DFT results

Formula; Symmetry; System; Method; Result
Ru2TiGe; Fm-3m; (110) surface, ending in Ru2TiGe over Ru2TiGe; r2SCAN; "outer atoms move out from slab middle (Ti) -0.02 Å; outer atoms move out from slab middle (Ge) 0.10 Å; outer atoms move out from slab middle (Ru) -0.11 Å"
Sm3InS6; Pnnm; (010) surface, ending in Sm over S and S; r2SCAN; outer atoms move out from slab middle (Sm) -0.54 Å